DFT results

addition reaction MoOF$_4$ + HI → Mo(OH)F$_4$I in the gas phase by PW6B95-D3(BJ)//ωB97X-D3(BJ) (remark: not checked against measurements) -> activation enthalpy at 298 K (from separated reactants, singlet path) 110.9 kJ/mol
abstraction reaction SiHCl$_3$ + H → SiHCl$_2$ + HCl in the gas phase by PW6B95-D3(BJ)//ωB97X-D3(BJ) (remark: the same calculation in ωB97M-V missed its lab check on activation energies) -> activation enthalpy at 298 K (from separated reactants, doublet path) 59.7 kJ/mol